{"formula": "ZnTe", "sg": "F-43m", "case": "+2% uniaxial strain along [111]", "xc": "bond-order (force field)", "elastic strain energy [meV/atom]": 2.287, "uniaxial stress (tension positive) [GPa]": 1.343}
{"formula": "body-centered cubic Na", "case": "+1.12% shear strain between [110] and [001]", "xc": "EAM (force field)", "elastic strain energy [meV/atom]": 0.086, "shear stress [GPa]": 0.062}
{"formula": "Li3Sb", "sg": "Fm-3m", "case": "-1% uniaxial strain along [111]", "xc": "vdW-DF-cx", "elastic strain energy [meV/atom]": 0.611, "uniaxial stress (tension positive) [GPa]": -1.067}
{"formula": "rock-salt TiC", "sg": "Fm-3m", "case": "+2.4% biaxial strain in the (001) plane, other dimensions held", "xc": "MACE-MPA-0 (machine-learned potential)", "elastic strain energy [meV/atom]": 23.60, "direction-averaged in-plane stress σip (positive for tension) [GPa]": 14.37}